Compound, Symmetry, Functional, Bulk modulus [GPa]
CsHf2OTe2, P4/mmm, r²SCAN+rVV10, 51
ZrPdSb, Pnma, r²SCAN, 139
Nb5Pb2Te2, Cmmm, r²SCAN+rVV10, 62
Nb2Sb3S4, P2_1/m, r²SCAN+D3, 55